DFT (PBEsol) gives rock-salt Al$_{0.75}$Sc$_{0.25}$N co-doped with 8.33 at.% Mg and 8.33 at.% Zr (cation basis) (stress-free, one quasi-random Al28Sc12Zr4Mg4N48 cell) (remark: the same calculation in r2SCAN+rVV10 missed its lab check) a ΔE vs. wurtzite (B4) of -10.9 meV per formula unit.

r2SCAN+rVV10 predicts that a free-standing (0001) film of 6 cation layers cut from wurtzite (P63mc) GaN (2×2 cell, with 3 × (OH⁻ added on the positive face and H⁺ added on the negative face) per 35 Å² cell) (remark: not checked against measurements) has an average bond length of NH coordinated to 3 cations on the positively polarized surface of 2.05 Å, an avg. Bader partial charge of NH (bound to 3 cations, positive polar surface) of -1.05 e, an average bond length of NH$_2$ coordinated to 2 cations on the positively polarized surface of 2.06 Å and an avg. Bader partial charge of NH$_2$ (bound to 2 cations, positive polar surface) of -0.54 e.